DFT results

non-crystalline Hf2Si2O5N2, reaction Si-N + H2O → Si-OH + H-N of one molecule with one Si-N bond, one representative bond, length 1.69 Å, reacting Si center with 2 O and 2 N neighbors, departing N with 3 Si at 120° and 151° relative to the bond
functional: r²SCAN on r²SCAN+rVV10 geometries
remark: barely checked against measurements; a learned potential made the glass; other bonds change too; probably about 0.2 eV too low, to judge by coupled cluster on molecules; the search is unsure in glasses with a metal; the attacked bond doesn't fully break
TS energy (relative to the isolated molecule and bare glass): 1.77 eV

amorphous 2:2:1 indium-gallium-zinc oxide, O atom (bonded to 1 In, 1 Ga and 1 Zn; 2.01 Å from the defect) at interstitial H (charge -1; as a hydroxyl; nearest metals Ga at 2.3 Å, Ga at 2.8 Å, In at 2.9 Å, Zn at 2.9 Å and In at 3.3 Å)
functional: r2SCAN meta-GGA
remark: not checked against measurements; a learned potential made the glass; metals trap two of the electrons, and in HSE06 such forms are almost never as stable as charge +1; includes a lasting rearrangement of the glass; without the cell's charged background, about 0.2 eV higher per unit of positive charge; with the core hole its sign may differ
initial-state contribution to the O 1s binding energy shift from the average over O atoms in the defect-free film: -0.53 eV
initial-state oxygen 1s core-electron binding energy minus that of the same atom without the defect: 0.27 eV

amorphous InGaZnO4 (a-InGaZnO4), Ga atom (bonded to 4 O; 3.93 Å from the defect) at an O vacancy (charge +2; the missing O was bonded to 2 In and 1 Ga; nearest metals In at 2.3 Å, In at 2.5 Å, Ga at 3.0 Å, In at 3.2 Å and Ga at 3.4 Å)
functional: r2SCAN meta-GGA
remark: not checked against measurements; a learned potential made the glass; without the cell's charged background, about 0.2 eV higher per unit of positive charge; with the core hole its sign may differ
initial-state contribution to the Ga 1s binding energy shift from the average over Ga atoms in the defect-free film: 0.04 eV
initial-state gallium 1s core-electron binding energy minus that of the same atom without the defect: 0.18 eV

amorphous 1:3:2 indium-gallium-zinc oxide, O atom (bonded to 1 In, 1 Ga and 1 Zn at 1.83 to 2.20 Å), quenched structure 4, no defects
functional: HSE06 on r²SCAN geometries
remark: such values missed their lab check; a learned potential made the glass
¹⁷O quadrupolar coupling constant C_Q: 4.32 MHz